DFT results

Cr_Mo in free-standing monolayer Janus 2H-MoSSe by DFT-HSE06 (remark: such sites, shapes and spins missed their lab check) -> shortest Cr–S bond length, charge state +1 2.33 angstrom, q_Bader(Cr), charge state +1 1.16 e, shortest Cr–S bond length, charge state 0 2.34 angstrom, q_Bader(Cr), charge state 0 1.15 e, shortest Cr–S bond length, charge state -1 2.31 angstrom, q_Bader(Cr), charge state -1 1.18 e